Calculated properties

According to r2SCAN+U, CrMoO₄ (space group I4₁md) has a calculated min. direct gap of 1.28 eV.
According to HSE06 hybrid DFT, zinc tantalate (space group P312) has a calculated min. direct gap of 4.64 eV. In the lab, ZnTa2O6 (Pbcn) shows a band gap of 4.36 eV.
At the HSE06 hybrid DFT level, NaHoO₂ (space group R3m) (remark: 4f levels left out) shows a calculated min. direct gap of 5.67 eV.
At the r2SCAN meta-GGA level, AcCdInO₄ (space group Pnnm) shows a calculated min. direct gap of 1.57 eV.
According to r2SCANh, Li₅CuSe₃ (space group I4̄m2) has a calculated min. direct gap of 3.07 eV, a density of 3.59 g cm⁻³ and a formation energy with respect to competing phases of 9 meV atom⁻¹.
At the HSE06 hybrid DFT level, MgSbS₂Br (space group C2/m) shows a calculated min. direct gap of 2.70 eV.
According to HSE06 hybrid DFT, Cu₂MoO₄ (space group C2/c) has a calculated min. direct gap of 2.04 eV.
According to r2SCAN meta-GGA, CdTiTeO₆ (space group P312) has a calculated min. direct gap of 3.05 eV.
At the r2SCAN meta-GGA level, Sc₂IrO₆ (space group P3̄1m) shows a calculated min. direct gap of 0.23 eV.
At the HSE06 hybrid DFT level, RbCrO₂ (space group I4̄2d) shows a calculated min. direct gap of 1.85 eV.
According to HSE06+D3, SiS2 (space group R3) has a calculated min. direct gap of 4.16 eV, a density of 2.21 g cm⁻³ and a formation energy with respect to competing phases of 46 meV atom⁻¹. In the lab, SiS2 (orthorhombic, Ibam) shows a density of 2.04 g/cm³.
According to HSE06 hybrid DFT, SrZn₂As₂ (space group P3̄m1) has a calculated min. direct gap of 1.19 eV.
According to HSE06 hybrid DFT, CsBaF₃ (space group Pnma) has a calculated min. direct gap of 7.73 eV.
According to HSE06 hybrid DFT, Na₃VO₃Se (space group R3c) has a calculated min. direct gap of 4.08 eV.
According to HSE06 hybrid DFT, K₂CuGaCl₆ (space group Fm3̄m) has a calculated min. direct gap of 1.12 eV.
At the HSE06 hybrid DFT level, SrCuF₄ (space group I4/mcm) shows a calculated min. direct gap of 5.63 eV.
At the HSE06 hybrid DFT level, K₂Ti₅O₈N₂ (space group C2/m) shows a calculated min. direct gap of 3.04 eV.
At the HSE06 hybrid DFT level, SrBi₂Se₄ (space group I4̄2d) shows a calculated min. direct gap of 2.01 eV.
According to HSE06 hybrid DFT, cadmium metaborate (space group Ama2) has a calculated min. direct gap of 5.42 eV.
At the HSE06 hybrid DFT level, KBe₂F₅ (space group P31m) shows a calculated min. direct gap of 9.49 eV.
According to r2SCANh, LiNbN₂ (space group Fdd2) has a calculated min. direct gap of 1.85 eV and a density of 5.25 g cm⁻³.
At the HSE06 hybrid DFT level, LuAcCl6 (space group P42/m) shows a calculated min. direct gap of 5.98 eV.
At the r2SCANh level, Cs2WO2F4 (space group C2/m) shows a calculated min. direct gap of 3.85 eV, a density of 5.40 g cm⁻³ and a formation energy with respect to competing phases of 93 meV atom⁻¹.
At the HSE06 hybrid DFT level, Mo₂RuSb₇ (space group I4/mmm) shows a calculated min. direct gap of 0.88 eV.